Calculations on tetragonal Si<sub>5</sub>C<sub>4</sub>Ge (No. 82) with PET-MAD-S 1.6 (machine-learned potential) (remark: without LO-TO splitting) yield a highest zone-center phonon of 765 cm⁻¹.
Calculations on MgZrN2 (R-3m) with r2SCAN-L yield a volume of 11 Å³ per atom.